## CrB4 [Pnnm], (010) surface, 8.2 Å film
r²SCAN results
E$_{surf}$: 4.23 J/m2

## HfRu2IrO8 [Pmmm, no. 47], neutral oxygen vacancy (next to 1 Hf and 2 Ru), simulation box of 24 atoms
GGA-PBE results
density of states within about 0.4 eV of the Fermi energy: 0.585 states/eV per atom